polar orthorhombic (Pca21) Hf0.5Zr0.5O2 with Ti on 6.25% of the cation sites, (001) film at +3% biaxial strain, one quasi-random Hf15Zr15Ti2O64 cell, single domain, axis 1 the long one and 3 along the polarization as counted from fluorite by DFT-LDA (remark: not checked against measurements) → piezoelectric constant e33 -2.48 C/m², piezoelectric constant e31 -3.55 C/m², piezoelectric constant e32 -2.23 C/m², piezoelectric constant e15 -0.76 C/m², piezoelectric constant e24 0.52 C/m²
(OH + H)/Si(100)-(2×1) (one pair per dimer, all OH on one side of the row), surface Si atom (bonded to H and 3 Si; 1.5 Å below the surface's top heavy atom; one of 4 alike) by r2SCAN on r2SCAN+rVV10 geometries → Bader charge of Si (ground state) 0.65 e, Bader charge of Si (with the core hole, counting its charge) -0.72 e
Si-doped t-HfO2 (P42/nmc, 6.25% Si on cation sites), in-plane lattice fixed to the polar phase's (001) plane at -1% biaxial strain, most stable orientation of this phase, one Hf30Si2O64 special quasirandom structure by r2SCAN meta-GGA (remark: the same calculation in r2SCAN+rVV10 missed its lab check; the tetragonal cell is distorted, and is tetragonal only on average) → energy relative to the polar Pca21 film -12.6 meV per formula unit
the aqueous half-reaction [RuF4(H2O)2]⁻ + e⁻ ⇌ [RuF4(H2O)2]²⁻ by r2SCAN-D4/SMD//B3LYP-D4 with 12 explicit outer waters (remark: the method's mean absolute error on like measurements is 0.30 V) → standard reduction potential vs SHE -1.03 V
the aqueous oxidation of the Si-Si bond of Si(OH)3-SiH3 (a cluster model of silicon) by HO2⁻, 2 further explicit waters, etchant at 1 mol/L, multistep oxidation by ωB97M-V/SMD//B3LYP-D4 (remark: this method missed its lab check) → Gibbs energy barrier at 25 °C (largest rise from the reactants or any minimum reached first) 29.9 kJ/mol, log10 of the Eyring rate per bond in s⁻¹ (25 °C, 1 mol/L of etchant) 7.6, log10 of the second-order Eyring rate constant per bond in L mol⁻¹ s⁻¹ (25 °C, dilute limit) 8.9
Si-doped t-ZrO2 (P42/nmc, 6.25% Si on cation sites), in-plane lattice fixed to the polar phase's (001) plane at 0% biaxial strain, most stable orientation of this phase, one Zr30Si2O64 special quasirandom structure by DFT-LDA (remark: not checked against measurements; the tetragonal cell is distorted, and is tetragonal only on average) → mean optical permittivity 5.36
BN in F-43m, N-site vacancy, charge +2, spin 1/2, about Td symmetry, nucleus: B with 4 N at 1.55 to 1.57 Å, 2.57 Å from the atom with the most spin, mean of 12 alike by PBEsol on HSE06 geometries → isotropic ¹¹B hyperfine coupling a 2.49 MHz, axial ¹¹B hyperfine coupling b (A∥ = a + 2b) 0.62 MHz, net spin on the atom (in its Voronoi cell) 0.003 electrons
zinc-blende GaAs in F-43m, vacancy of As, charge +2, spin 1/2, about C3v symmetry, nucleus: Ga with 3 As at 2.40 Å, 4.5 Å from the atom with the most spin by HSE06 hybrid DFT (remark: this charge is never the stable one; the isotropic part lacks core polarization) → isotropic ⁶⁹Ga hyperfine coupling a 19.3 MHz, axial ⁶⁹Ga hyperfine coupling b (A∥ = a + 2b) 15.0 MHz
dissociative electron attachment to gas-phase BaCl2 yielding BaCl⁻ + Cl by PBE0-D3(BJ)//ωB97X-D3(BJ) (remark: not checked against measurements) → thermochemical threshold energy at 0 K 3.99 eV
non-crystalline HfO2 with 6.7 surface OH groups per square nanometer, (cyclopentadienyl)tris(dimethylamido)hafnium adsorbed on a full inhibitor layer of butylphosphonic acid (bound by BuPO3H2 + OH* → PC4H10O3* + H2O; 3.3 per nm²), less one molecule per cell,, 1.19 nm² surface unit cell by transition-state theory on HSE06-D3(BJ)//r2SCAN+rVV10 (remark: not checked against measurements; one patch of a glass that a learned potential made; with estimated vibrations) → Arrhenius activation energy of molecular desorption (250 °C) 1.20 eV, log10 of the rate constant of molecular desorption in s⁻¹ (150 °C) 4.8, log10 of the rate constant of molecular desorption in s⁻¹ (250 °C) 7.6, log10 of the rate constant of molecular desorption in s⁻¹ (350 °C) 9.4
gas-phase ion-pair formation e⁻ + Ru(EtCp) → Ru⁺ + EtCp⁻ + e⁻ by r2SCAN-D4//ωB97X-D3(BJ) (remark: not checked against measurements; an atom's spin-orbit lowering may be too small) → thermochemical threshold energy at 0 K 9.03 eV
Mo(NtBu)2(NMe2)2 adsorbed on TiN(111), with a full layer of NH in the places of the next N, molecular adsorption, coverage 0.68 nm⁻² by vdW-DF2 (remark: not checked against measurements; an idealized termination) → adsorption energy (negative if bound) -0.84 eV